gaseous PH2(SH), name: (sulfanyl)phosphine by binary-encounter-Bethe (BEB) theory on G0W0 levels//ωB97X-D3(BJ) (remark: this method missed its lab check) -> peak electron-impact TICS 8.97 Å²
gaseous guan, name: the neutral radical of the N,N'-diisopropyl-2-dimethylamidoguanidinato ligand by binary-encounter-Bethe (BEB) theory on G0W0 levels//ωB97X-D3(BJ) (remark: this method missed its lab check) -> peak electron-impact TICS 32.5 Å²
gaseous CuCl(NH3), name: amminechlorocopper by binary-encounter-Bethe (BEB) theory on G0W0 levels//ωB97X-D3(BJ) (remark: not checked against measurements) -> peak electron-impact TICS 10.4 Å², energy of the electron-impact ionisation cross-section maximum 97 eV